Simulation summary

formula	symmetry	functional	energy offset between the first and second valence bands [eV]
C15H14BrN3O2S	P-1	r2SCAN+rVV10	0.01
Ca2O4Sn	Cmce	r2SCAN	0.00
Cl6ErKRb2	P21/c	r2SCAN+rVV10	0.00
O7Si2Tm2	C2/m	r2SCAN	0.07